First-principles data

Formula; Space group; Theory; Result
Sc3PdCu8; P3m1; DFT (r2SCAN); average volume per atom 14 Å3/atom
monoclinic C11H16BrN; P21, #4; r2SCAN+rVV10; energy separation ΔE to the next valence band 0.00 eV
monoclinic Zn2Ag; Cm, #8; DFT (r2SCAN); resistivity × MFP, worst axis 11.3 ×10⁻¹⁶ Ω m²
monoclinic CeK2S3; C2/m, #12; r2SCAN+rVV10 shifted to the HSE06 gap; "index of refraction at 589 nm for light polarized perpendicular to the ab-plane 2.32; refractive index at 589 nm for light polarized along b 2.63; n (E ∥ a, λ = 589 nm) 2.65"
monoclinic SnNiTe4; P2/m, #10; r2SCAN+rVV10; "Ni 3d PDOS at EF (states/eV/Ni atom) 0.37; Sn 5s PDOS at EF (states/eV/Sn atom) 0.16; Sn 5p PDOS at EF (states/eV/Sn atom) 0.066; Te 5s PDOS at EF (states/eV/Te atom) 0.013; Te 5p PDOS at EF (states/eV/Te atom) 0.38"
orthorhombic Am2CuRbS4; Cmcm, #63; DFT (r2SCAN); "magnetization 0.71 T; spin polarization P at the Fermi energy 100 %"
hexagonal Sn2FeSc6; P-62m, #189; DFT (r2SCAN); "λ at the reflectance dip 400 nm; R_min at the reflectivity dip 38 %"
rhombohedral PbFrAs; R3m, #160; r2SCAN+rVV10; "DOS effective mass md* of the conduction band 0.70 m0; effective DOS Nc (T = 300 K) 1.5e+19 per cm³; gap to the next-higher conduction band 1.24 eV; hole effective mass 0.38 m0; effective hole mass for density of states calculations 1.5 m0; valence band effective density of states Nv at room temperature 4.4e+19 per cm³"
BaSr2TeO6; P21/c; DFT (r2SCAN); "average partial charge on barium by Bader partitioning 1.58 e; average partial charge on strontium by Bader partitioning 1.63 e; average partial charge on tellurium by Bader partitioning 3.39 e; average partial charge on oxygen by Bader partitioning -1.37 e"
tetragonal Ga2Ba5Ge; I4/mcm, #140; DFT (r2SCAN); ΔEf -0.5 eV atom⁻¹
rhombohedral HoCsS2; R-3m, #166; r2SCAN+rVV10; bulk modulus B0 49 GPa
monoclinic Ga8Pt3Y3; C2/m, #12; DFT (r2SCAN); "width of the hyperbolic region 0.00 eV; avg. Im ε_inter for λ from 800 to 2500 nm 40"